DFT results

crystal & symmetry & case & functional & remark & result \\
\hline
interstitial Fe inside the layer in free-standing monolayer 2H-MoS2 & - & - & r2SCAN+rVV10 + SOC & the same atoms are lower as another defect; such values missed their lab check & (+2/+1) double donor level above the valence band -0.54 eV; (+2/+1) double donor level below the conduction band 2.26 eV; (+2/+1) charge transition level relative to the vacuum level -6.66 eV; (+1/0) donor level above the valence band 0.76 eV; (+1/0) donor level below the conduction band 0.96 eV; (+1/0) charge transition level relative to the vacuum level -5.36 eV \\
clean (10-10) surface of AlN & - & Si atom (in Cl3Si; bonded to 3 Cl, and to N of the surface) of reacted SiCl4 (split into Cl3Si (on Al and N) and Cl (on Al)), surface concentration Γ = 1.08 nm⁻² & r2SCAN ΔSCF on r2SCAN+rVV10 geometries & not checked against measurements; other products may be lower & ΔBE(Si 2p3/2) vs. gas-phase SiCl₄ (reference Si bonded to 4 Cl) -1.91 eV; ΔBE_initial(Si 2p3/2) vs. Si bonded to 4 Cl in SiCl₄(g) -0.54 eV; final-state contribution to the Si 2p3/2 core-level shift relative to Si bonded to 4 Cl in gas-phase SiCl₄ -1.37 eV \\
W (110), bare & - & reaction Hf(NMe2)4 → C8H23HfN4* + H* (by C-H scission; Hf(NMe2)4 = tetrakis(dimethylamido)hafnium) at a full inhibitor layer of butanethiol (bound by BuSH → C4H9* + S* + ½ H2; 2.7 per nm²), A = 1.48 nm², P = 10 Pa & transition-state theory on rev-vdW-DF2//r2SCAN+rVV10 & not checked against measurements; with estimated vibrations & Arrhenius parameter Ea for the rate constant from the adsorbed state at 250 °C 0.64 eV; log10 k_fwd (k_fwd in s⁻¹, adsorbed reactant) at 250 °C 2.4; log10 of the back-reaction rate constant in s⁻¹ at 250 °C 9.5; log10 of the reaction probability at 250 °C -10.4 \\
ionizing electron–Sn(NH₂)₂ collision producing Sn(NH₂) + NH₂⁺ + 2e in the gas phase & - & - & B2GP-PLYP-D3(BJ)//ωB97X-D3(BJ) & not checked against measurements & minimum energy thermochemically required for the reaction at 0 K 14.29 eV \\
an interstitial O2 molecule in amorphous In-Ga-Zn oxide (In:Ga:Zn = 2:1:3) & - & at a site beside a void where it rests at charge 0 as a triplet O2 molecule, with O bonded to Zn at 2.32 Å, and O bonded to Zn at 2.35 Å & HSE06 hybrid DFT & a learned potential made the glass; not checked against measurements, and a related check on crystals missed; one site in one model & (-1/-2) double acceptor level below the conduction band 0.89 eV \\
SiH₄ on hydroxyl-covered wurtzite ZnO(0001), bridging OH density 5.6 nm⁻² & - & molecular adsorbate, areal density 0.92 nm⁻² & ωB97M-V//r2SCAN+rVV10 & not checked against measurements; the slab has an unscreened polarization field; at best metastable, as a reacted form is lower in r2SCAN+rVV10; a bond of the surface opens & E_ads (negative for stable adsorption) -0.63 eV \\
aqueous oxidation of the Si-H bond of Si(OSiH3)3-H (a cluster model of silicon's native oxide) by H2O2 with HF & - & nonconcerted oxidation, 3 additional explicit H₂O, 1 M preformed etchant complex & ωB97M-V/C-PCM//B3LYP-D4 & this method missed its lab check & Gibbs free energy of activation ΔG‡ at 25 °C for the greatest climb from the reactants or any previously reached minimum 134.5 kJ/mol; log10 of the reaction rate per bond in 1/s from the Eyring equation at 25 °C with the preassociated etchant complex at 1 M -10.8 \\
N_S defect in a free-standing 1T-SnS₂ monolayer & - & - & HSE06 hybrid DFT & such values missed their lab check & (0/-1) acceptor level above the valence band 1.57 eV; (0/-1) acceptor level below the conduction band 0.95 eV; (0/-1) charge transition level relative to the vacuum level -5.87 eV \\
gas-phase reaction Al(OiPr)3 → Al(OH)(OiPr)2 + propene & - & - & r2SCAN-D4//PBE0-D3(BJ) & not checked against measurements & Δ‡H at 298 K (one step) 237.8 kJ/mol \\
monoclinic HfO2(010) between W(110) electrodes with 5.6 more O per nm² & - & added N atom (bonded to 2 W at 2.03 to 2.14 Å and 2 Hf at 2.13 to 2.15 Å; 1.7 Å into the monoclinic HfO2(010) from the electrode's outer plane) at N on O's site (1.7 Å into the monoclinic HfO2(010) from the electrode's outer plane) in a stack & LAK ΔSCF on r2SCAN geometries & atoms' shifts narrowly missed their lab check; one small model of the interface; the oxide's binding energies are probably too high & EB(N 1s) relative to EF, calibrated to one measured peak 396.38 eV \\
glassy InGaZnO₄ & - & Zn atom (bonded to 4 O; to 5 O without the defect; 1.90 Å from the defect) at an O vacancy (charge 0; the missing O was bonded to 1 In and 3 Zn; nearest metals Zn at 1.7 Å, Zn at 1.9 Å, In at 2.0 Å, Zn at 2.5 Å and Ga at 3.5 Å) & r2SCAN meta-GGA & not checked against measurements; a learned potential made the glass; it may ionize in a larger cell; with the core hole its sign may differ & initial-state Zn 1s core-level binding energy shift relative to the Zn average in the defect-free film 0.31 eV; defect-induced initial-state shift in the Zn 1s binding energy of the same atom 0.85 eV \\
Al₈Mo₃ & No. 12 & off-center C_Mo, 2a sublattice of Mo, cell setting with β = 101° & LAK + defect scattering theory & not checked against measurements; only the initial slope, as a whole at.% may add far less; another form has nearly the same energy; may not be converged with the cell's size & Δρ0,avg/c in the dilute limit 4730 μΩ cm per at.% \\
F on O's site in amorphous In-Ga oxide (In:Ga = 1:5) & - & at an O site originally bonded to Ga at 1.84 Å, Ga at 1.87 Å, In at 2.09 Å, Fermi level at the conduction band minimum, against ½F2 and ½O2 & HISS & a learned potential made the glass; not checked against measurements; one site in one model & formation energy in charge state -1 0.00 eV \\
amorphous SiO₂ with 4.1 OH/nm² & - & reaction O-H* + HfCp(OMe)3 → O-Hf(C5H5)(OMe)2* + MeOH (HfCp(OMe)3 = (cyclopentadienyl)trimethoxohafnium) at a full inhibitor layer of (dimethylamino)trimethylsilane (bound by SiMe3(NMe2) + H* → SiC3H9* + C2H7N; 2.8 per nm²), in-plane cell area 1.45 nm² & r2SCAN+rVV10 & one patch of a glass that a learned potential made; the slab has a lower form & Bader charge on the reacting H atom in the transition state 0.64 e; Bader charge on the reacting Hf atom in the transition state 2.54 e \\
one Sb atom on free-standing monolayer 1H-MoS2 with two neighbouring S vacancies in the upper face & - & where it lands from above, in a periodic sheet of 79 atoms & HSE06+rVV10 on r2SCAN+rVV10 geometries & - & HOMO energy relative to the vacuum level on the atom's side -6.24 eV; E_LUMO − E_vac (atom side) -5.49 eV \\
amorphous Si₃N₄ film surface with NH₂ and NH site densities of 4.3 and 4.3 nm⁻², respectively & - & reaction [CHO2]* + Ru(tmm)(CO)3 → [CHO2]Ru(tmm)(CO)2* + CO (Ru(tmm)(CO)3 = tricarbonyl(trimethylenemethane)ruthenium) at a full inhibitor layer of HCOOH (bound by HCOOH + NH2* → CHO2* + NH3; 4.3 per nm²), in-plane cell area 1.16 nm² & optB88-vdW//r2SCAN+rVV10 & not checked against measurements; its edge-sharing tetrahedra may be unusually reactive; one patch of a glass that a learned potential made; the slab has a lower form & energy of the adsorbed products relative to the separated reactants 0.46 eV; overall energy change of reaction from isolated reactants to isolated products 0.76 eV \\
ionizing electron–GaH(OH) collision producing GaH + OH⁺ + 2e in the gas phase & - & - & B2GP-PLYP-D3(BJ)//ωB97X-D3(BJ) & not checked against measurements & minimum energy thermochemically required for the reaction at 0 K 15.90 eV \\
the gas-phase reaction GaH2(tBu) → GaH2 + tBu & - & - & a collision-limit estimate on ωB97M(2)//PBE0-D3(BJ) & not checked against measurements & upper-bound log10 k(p→∞) at 200 °C, with k in s⁻¹ -12.0; upper-bound log10 k(p→∞) at 300 °C, with k in s⁻¹ -6.8; upper-bound log10 k(p→∞) at 400 °C, with k in s⁻¹ -3.1 \\
a free-standing (001) film of 6 cation layers cut from antipolar orthorhombic (Pbca) HfO2 & - & indexed on a 10.0 × 5.2 × 5.0 Å cell, at -3% biaxial strain, bare & r2SCAN+rVV10 & not checked against measurements & ⟨M–O⟩ bond length of 2-coordinated surface O atoms 1.99 angstrom; ⟨q_Bader⟩ of surface O_2c -1.27 e; ⟨M–O⟩ bond length of 3-coordinated surface O atoms 2.11 angstrom; ⟨q_Bader⟩ of surface O_3c -1.31 e; ⟨M–O⟩ bond length of 4-coordinated surface O atoms 2.18 angstrom; ⟨q_Bader⟩ of surface O_4c -1.34 e \\
an adlayer of NH on Si-terminated tetragonal MoSi2(112) & - & 1.24 nm² cell & rev-vdW-DF2 & not checked against measurements; the surface itself rearranges; at best metastable in rev-vdW-DF2; a forced packing, past saturation & mean energy of formation per adsorbate from NH₃(g) and H₂(g) at 17.7 per nm² 0.09 eV; mean energy of formation per adsorbate from NH₃(g) and H₂(g) at 19.4 per nm² 0.40 eV \\
aqueous Si-O scission with H₂PO₄⁻ as the etching species (Si(OSiH₃)₃-OH cluster for SiO₂) & - & extra explicit waters: 3, etchant: 1 M, mechanism: associative & PBE0-D3(BJ)/SMD//B3LYP-D4 & this method missed its lab check & Gibbs free energy of activation ΔG‡ at 25 °C for the greatest climb from the reactants or any previously reached minimum 51.4 kJ/mol; log10 of the pseudo-first-order Eyring rate constant per bond in s⁻¹ at 25 °C and 1 mol/L etchant 3.8 \\
oxygen vacancy in TiN(001)/a-HfO₂/TiN(001) stack with 5.2 extra O atoms per nm² & - & 2.1 Å from the outermost atomic plane of the electrode at interface 1, coordinated by 1 Hf and 1 Ti, 8.6×10¹³ cm⁻² & HSE06 hybrid DFT & one site in one model; not checked against measurements & ΔEf at the gate-electrode Fermi level, O₂ molecules as reference 3.33 eV; scavenging reaction energy, this site's O to an inner N site of the electrode with the N pushed interface-ward or into the interface, negative if favorable 4.00 eV; energy change on moving this site's O atom to the closer interface (negative if energetically favorable) 1.78 eV \\
pseudomorphic Ir/W(100) & - & θ = 2 ML & r2SCAN+rVV10 & the slab's magnetism may be an artefact & work function 4.94 eV; min. distance, first deposited layer to substrate tungsten atoms 2.57 angstrom; first-layer Bader charge per atom -0.58 e; unsigned Hirshfeld spin moment per atom in the outermost layer 0.02 Bohr magnetons; top-layer d-band centroid relative to the Fermi energy -1.78 eV \\
Ru & No. 225 & Hf_Ru at the ISF on the (111) plane & r2SCAN (VASP) & this method missed its lab check & change in fault energy per 1% of sites, estimated for a dilute random solid solution 11.6 mJ/m² \\
interstitial hydrogen in amorphous indium zinc oxide (In:Zn = 5:1) & - & 174-atom supercell, sample 6 & r2SCAN meta-GGA & a learned potential made the glass; the activation energy is too high, to judge by measurements & macroscopic migration barrier, highest saddle on the easiest long-range path minus deepest-site energy, q = +1 1.33 eV \\
reaction MoH2(Cp)* → MoH(Cp)* + H* on Si-terminated Mo3Si(110) & - & - & RPBE//rev-vdW-DF2 & this method puts whole depositions too far uphill & ΔEr (each adsorbed species calculated separately) -0.04 eV \\
BH₃ adsorbate on TiN(111) capped with a saturated NH layer in place of the next N layer & - & molecular adsorbate, areal density 1.08 nm⁻² & r2SCAN+rVV10 & an idealized termination; a bond of the surface opens & shortest bond from adsorbate B to surface N 1.56 angstrom; largest B-H bond length change, adsorbed minus free molecule 0.053 angstrom \\
H2O adsorbed on fluorinated α-Al2O3(0001), with 15.3 bridging F per nm² & - & coverage 0.73 per nm², intact & r2SCAN+rVV10 & - & shortest nonbonded O···Al distance between adsorbate O and surface Al 3.20 angstrom; largest O-H bond length change, adsorbed minus free molecule 0.001 angstrom \\
the gas-phase reaction GeEtCl3 → GeEtCl2 + Cl & - & - & ωB97M-V//PBE0-D3(BJ) & - & bond dissociation enthalpy (BDE) at 298 K 390.1 kJ/mol; G(products) − G(reactants) at 298 K and 1 bar 348 kJ/mol; G(products) − G(reactants) at 500 K and 1 bar 320 kJ/mol; G(products) − G(reactants) at 700 K and 1 bar 291 kJ/mol \\
Cl-covered Si(110) & - & reaction GeCl2(g) + Cl* → GeCl3* (insertion in a surface bond) at a surface Si atom, 1.25 nm² cell & HSE06-D3(BJ)//r2SCAN+rVV10 & not checked against measurements; includes the strain of a crowded layer & Ea (relative to the adsorbed state) 2.06 eV; TS energy vs. separated reactants 1.56 eV; reverse activation energy 1.35 eV; overall reaction barrier, maximum energy rise from any state to a subsequent state 2.06 eV \\
bare TiN(100) versus amorphous SiO2 with 4.1 OH per nm² & - & initial uptake of MoOCl4 after the inhibitor acetylacetone (enol) (100 Pa; a full layer wherever it stays), precursor at 10 Pa & transition-state theory on rev-vdW-DF2//r2SCAN+rVV10 (no better than guessing on published processes) & this method missed its lab check on sticking probabilities; first steps on ideal surfaces, not a film's selectivity; one patch of a glass that a learned potential made; the slab has a lower form; this approach missed its lab check on selectivity; uptake on TiN(100) may be too high & lg of the uptake rate on TiN(100) relative to that on SiO₂, at 250 °C 2.3 \\
gaseous SiCl2(NCO)⁺ & - & singlet, cation of: dichloro(isocyanato)silicon & ωB97X-D3(BJ) & - & stockholder (Hirshfeld) charge on Si 0.70 e; Hirshfeld atomic charge of each Cl 0.11 e; Hirshfeld charge on the isocyanato ligand 0.07 e \\